Calculated properties

## PbMn5Br12 (C2/m)
r2SCAN+U+rVV10 shifted to the HSE06 gap results
RI (λ = 589 nm, ⊥ ab plane): 2.02
refractive index n along [010] at λ = 589 nm: 2.08
refractive index na at 589 nm: 2.08

## Cs2NpB2O7 (C2/c)
r2SCAN shifted to the HSE06 gap results
index of refraction at 589 nm approximately perpendicular to the bc-plane: 1.72
refractive index at 589 nm at 4° to the c axis: 1.76
refractive index n along [010] at λ = 589 nm: 1.78

## BiGa2S4 (P4/nnc)
r2SCAN shifted to the HSE06 gap+SOC results
ordinary index no at 589 nm (E ⊥ c): 2.94
index of refraction along c at a wavelength of 589 nm: 2.95

## Ca5Si2N6 (C2/c)
r2SCAN shifted to the HSE06 gap results
RI (λ = 589 nm, ⊥ ab plane): 2.19
refractive index n along [010] at λ = 589 nm: 2.23
refractive index na at 589 nm: 2.25

## Na3ScSb2S6 (C2/m)
r2SCAN shifted to the HSE06 gap results
RI (λ = 589 nm, ⊥ ab plane): 2.84
refractive index na at 589 nm: 3.64
refractive index n along [010] at λ = 589 nm: 3.65

## C10H9Cl4N3Pt (P21/m)
r2SCAN+rVV10 shifted to the HSE06 gap results
refractive index for 589 nm light polarised at an angle of 6° to the a-axis: 1.93
principal refractive index at 589 nm (axis nearly normal to the ab plane): 2.16
refractive index n along [010] at λ = 589 nm: 2.20

## CsRb3Au6S5 (P31m)
r2SCAN+rVV10 shifted to the HSE06 gap results
ordinary index no at 589 nm (E ⊥ c): 2.41
index of refraction along c at a wavelength of 589 nm: 2.24

## NdPm2SmN4 (P2/m)
r2SCAN shifted to the HSE06 gap results
refractive index n along [010] at λ = 589 nm: 2.69
refractive index at 589 nm at 46° to the c axis: 2.70
refractive index for 589 nm light polarised at an angle of 26° to the a-axis: 2.70